Computed values

formula; system; method; remark; result
bare (111)-oriented rhodium surface; "surface Rh atom (bonded to 9 Rh, and to Mo of the adsorbate; level with the adsorbate-free surface's top heavy atom) beside the adsorbed product of the step MoOCl4 → MoOCl3* + Cl*, at a coverage of 1.01/nm²"; RPBE ΔSCF on r2SCAN+rVV10 geometries; "its lab check passed, but had no case like this; the product may have lower forms"; "BE(Rh 3d5/2) relative to the Fermi edge with single-line experimental calibration 307.26 eV; Rh 3d5/2 chemical shift referenced to the substrate's own Rh 3d5/2 line 0.04 eV"
rhombohedral InGaZnO₄ (R3m) with Se substituting for 11.1% of the Ga (1.4×10²¹ dopants per cm³); Ga/Zn layer-ordered crystal, periodic neutral dopants on Cs sites, pristine r2SCAN cell, no SOC; HSE06 on r2SCAN geometries; not checked against measurements; calculated undoped band-gap energy Eg0 2.995 eV